Simulation summary

1. tetragonal LiInGe3 in I-4: r2SCAN, with independent particles imaginary refractive index k of the film at 365 nm 3.01, thin-film refractive index (n) at λ = 365 nm 3.69
2. Ni5Pd3O12 in R3: r2SCAN+U with the gap of HSE06, with independent particles imaginary refractive index k of the film at 365 nm 1.49, thin-film refractive index (n) at λ = 365 nm 3.77
3. trigonal Tc3CO in P-3m1: r2SCAN, with independent particles imaginary refractive index k of the film at 365 nm 3.39, thin-film refractive index (n) at λ = 365 nm 3.87
4. monoclinic Sc3MoN4 in P2/c: r2SCAN with the gap of HSE06, with independent particles imaginary refractive index k of the film at 365 nm 1.96, thin-film refractive index (n) at λ = 365 nm 2.24
5. cubic ScIr3B in Pm-3m: r2SCAN+rVV10, with independent particles imaginary refractive index k of the film at 365 nm 2.94, thin-film refractive index (n) at λ = 365 nm 3.65
6. Ca5Ga2Sb6 in Pbam: r2SCAN with the gap of HSE06, with independent particles imaginary refractive index k of the film at 365 nm 2.55, thin-film refractive index (n) at λ = 365 nm 3.57
7. tetragonal TaWSi4 in P4/nmm: r2SCAN, with independent particles imaginary refractive index k of the film at 365 nm 2.32, thin-film refractive index (n) at λ = 365 nm 3.99
8. monoclinic BiNbO4 in C2/c: r2SCAN with the gap of HSE06, with independent particles imaginary refractive index k of the film at 365 nm 0.00, thin-film refractive index (n) at λ = 365 nm 2.75
9. rhombohedral TiNb3O6 in R-3: r2SCAN with the gap of HSE06, with independent particles imaginary refractive index k of the film at 365 nm 1.35, thin-film refractive index (n) at λ = 365 nm 2.99
10. rhombohedral Tm6TaO12 in R-3: r2SCAN, with independent particles imaginary refractive index k of the film at 365 nm 0.02, thin-film refractive index (n) at λ = 365 nm 1.97
11. tetragonal Ga4Bi3Sb in I-42m: r2SCAN+rVV10, with independent particles imaginary refractive index k of the film at 365 nm 2.76, thin-film refractive index (n) at λ = 365 nm 3.99
12. ZnIr2Te4 in Fd-3m: r2SCAN+rVV10 with the gap of HSE06, with independent particles imaginary refractive index k of the film at 365 nm 2.25, thin-film refractive index (n) at λ = 365 nm 3.44
13. trigonal ScGe2SbSe5 in P3m1: r2SCAN+rVV10 with the gap of HSE06, with independent particles imaginary refractive index k of the film at 365 nm 3.78, thin-film refractive index (n) at λ = 365 nm 2.98
14. tetragonal Ru3Pt3Ga10 in P-4n2: r2SCAN, with independent particles imaginary refractive index k of the film at 365 nm 2.69, thin-film refractive index (n) at λ = 365 nm 3.43
15. orthorhombic MoRuGa2Si2 in F222: r2SCAN with the gap of HSE06, with independent particles imaginary refractive index k of the film at 365 nm 1.91, thin-film refractive index (n) at λ = 365 nm 3.53
16. tetragonal Pr4W8Si8C3 in P4/mmm: r2SCAN, with independent particles imaginary refractive index k of the film at 365 nm 2.44, thin-film refractive index (n) at λ = 365 nm 3.28
17. tetragonal Li6Cd5SnSb4 in I-4: r2SCAN+rVV10 with the gap of HSE06, with independent particles imaginary refractive index k of the film at 365 nm 2.46, thin-film refractive index (n) at λ = 365 nm 3.96
18. orthorhombic AuSi in Pmma: r2SCAN, with independent particles imaginary refractive index k of the film at 365 nm 1.98, thin-film refractive index (n) at λ = 365 nm 3.45
19. YRh2In in Fm-3m: r2SCAN, with independent particles imaginary refractive index k of the film at 365 nm 2.57, thin-film refractive index (n) at λ = 365 nm 2.41
20. trigonal ScHf2Ir2PtSb3 in P3m1: r2SCAN with the gap of HSE06, with independent particles imaginary refractive index k of the film at 365 nm 2.41, thin-film refractive index (n) at λ = 365 nm 4.24
21. monoclinic Ti3Sn11O7 in C2/m: r2SCAN, with independent particles imaginary refractive index k of the film at 365 nm 3.02, thin-film refractive index (n) at λ = 365 nm 0.82
22. MgHf2CoNi2Sb3 in I-4m2: r2SCAN with the gap of HSE06, with independent particles imaginary refractive index k of the film at 365 nm 2.59, thin-film refractive index (n) at λ = 365 nm 3.80
23. cubic LiNi2O4 in P4332: r2SCAN+U with the gap of HSE06, with independent particles imaginary refractive index k of the film at 365 nm 0.69, thin-film refractive index (n) at λ = 365 nm 3.51
24. cubic MgVRu2 in Fm-3m: r2SCAN, with independent particles imaginary refractive index k of the film at 365 nm 4.11, thin-film refractive index (n) at λ = 365 nm 2.20